ordered AuBr0.25Cl0.75 (space group Imm2) | r2SCAN+D3(BJ) (remark: doubtful: it includes the strain energy of another functional's geometry) | alloy formation enthalpy from the I41/amd parent compounds AuCl and AuBr -0.206 meV/atom